HSEsol predicts that Y4TaN5 (I4) has a D(E) averaged from about 0.2 eV below to about 0.2 eV above EF of 0.202 states/eV per atom.
PBEsol predicts that the (010) surface of Ti3MoCo2Si3 (Amm2) (16.1 Å film) has a D(E) averaged from about 0.2 eV below to about 0.2 eV above EF of 0.733 states/eV per atom.
PBEsol predicts that the (100) surface of Ti4TaN4 (I4/m) (13.3 Å film) has a D(E) averaged from about 0.2 eV below to about 0.2 eV above EF of 0.520 states/eV per atom.
HSE06 predicts that the (1 1 0) face of Y2IrNi (Fm-3m) (4.8 Å film) has a D(E) averaged from about 0.2 eV below to about 0.2 eV above EF of 0.499 states/eV per atom.